{"compound": "tetragonal Be8CoIrAl2 intermetallic", "space_group": "P-4m2, tetragonal", "system": "at 3 GPa", "method": "HSE", "cell volume per atom [Å^3/atom]": 8.9}
{"compound": "CI4", "space_group": "Cmc21", "method": "SevenNet-0+D3(BJ) (machine-learned potential)", "cell volume per atom [Å^3/atom]": 34.1}
{"compound": "monoclinic NiV2S4 (nickel vanadium sulfide)", "space_group": "C2/m, monoclinic", "system": "same cell size and shape as NiAl2S4", "method": "r²SCAN", "remark": "doubtful: the cells may be in different spin or electronic states, so their differences needn't come from the stated change", "Voigt–Reuss–Hill shear modulus [GPa]": 51.52, "polycrystalline Young's modulus (Hill) [GPa]": 126.2}
{"compound": "monoclinic Y3Ru2Zn4 intermetallic", "space_group": "C2/m, monoclinic", "system": "+3% biaxial strain parallel to (001), zero out-of-plane strain", "method": "PET-OMat-S (machine-learned potential)", "E_strain [meV/atom]": 19.08, "half-trace of the in-plane stress tensor (compression negative) [GPa]": 4.787}